Computed values

CuGaSe₂ grown at 850 °C (anion share 1, Cu share 1) with P at a doping level of 10^19 cm⁻³; VASP (PBEsol with hybrid band edges); log10 of the holes per cm³: 18.29; acceptor level: 0.0408 eV; supersaturation: -0.197 eV
melonite (NiTe₂); r²SCAN+rVV10; density: 7.68 g/cm³; cohesive energy: 3.55 eV/atom; states at Fermi level: 0.52 per eV per atom; vs experiment: density 7.575 g/cm³ (hexagonal, 300 K)
P1 Pd6 (I4/mmm), (101) slab; r²SCAN; surface energy: 1.55 J/m2
Rb2NaNO4 (P21/m); r²SCAN; volume: 14.9 Å³/atom
Ag2IBr (Fd-3m); HSE; calculated least direct gap: 1.90 eV
Be1 Mg1 Se2 (I-42d); r²SCAN+rVV10; formation energy: -1.16 eV/atom
Ac1 O3 Sc1 (Pnma); r²SCAN; net magnetic moment: 0.00 μB/atom
YMgSi (I4/mmm), (112) surface; r²SCAN; surface energy: 1.13 J/m2
⅔ H + ⅓ As on Si(111) at −1% strain; our DFT code (LDA) (remark: counted from the hydrogen-terminated face); added surface stress: 1.18 N/m
10-µm-thick zinc-blende Al₃GaN₄ drift layer with a doping concentration of 2×10¹⁵ cm⁻³; Golden-rule ionisation rates on PBE orbitals with energies corrected to HSE06; holes' ionisation threshold: 5.41 eV
Hg point defect in the Ga₃₂In₄N₃₆ host; VASP (PBE+U); barrier to hole capture: 0.265 eV; log10 of the hole capture coefficient: -8.08 cm³/s; radiative electron capture coefficient: 0.269 10⁻¹³ cm³/s
K1 N6 Na1 (C2/m); r²SCAN+rVV10; volume: 15.9 Å³/atom